DFT results

According to ωB97M-V//PBE0-D3(BJ), the gas-phase reaction TaF5(PH3) → TaF5 + PH3 (remark: not checked against measurements) has a BDE at 298 K of 54.5 kJ mol⁻¹, a Gibbs free energy change of the reaction at 298 K and 1 bar of 19 kJ mol⁻¹, a Gibbs free energy change of the reaction at 500 K and 1 bar of -7 kJ mol⁻¹ and a Gibbs free energy change of the reaction at 700 K and 1 bar of -32 kJ mol⁻¹. According to ωB97M(2)//PBE0-D3(BJ), the gas-phase reaction TaMe3 → TaMe2 + Me (remark: a ground state's spin is unsure) has a BDE at 298 K of 313.6 kJ mol⁻¹.